Calculated properties

When a surface Ge atom (bonded to 3 Ge, and to F of the adsorbate; 0.5 Å below the adsorbate-free surface's top heavy atom; one of 2 alike) beside the adsorbed product of the step WF5* → WF4* + F* (earlier: WF6 dissociates at its bond to F) on bare Ge(100) p(2×2) surface with tilted dimers (adsorbate coverage of 0.78 per nm²) is calculated with r2SCAN on r2SCAN+rVV10 geometries (remark: the product may have lower forms; less sure, as electrons probably drifted into a level that the hole pulls down), the atoms-in-molecules (AIM) charge on Ge with the core vacancy present and its charge counted is 0.43 e.